Formula, Symmetry, Theory, States at the Fermi level per eV per atom of its element (Sr 4d), States at the Fermi level per eV per atom of its element (Cu 3d), States at the Fermi level per eV per atom of its element (Si 3p)
SrCu2Si (strontium copper silicide), Cmcm, r2SCAN meta-GGA, 0.50, 0.13, 0.66